[PBE+D3] K2Na5AgSe4 (space group Cm) (remark: doubtful: it includes the strain energy of another functional's geometry): ΔE_mix vs. C2/m KAg3Se2 and C2/m KNa3Se2 = -46.73 meV/atom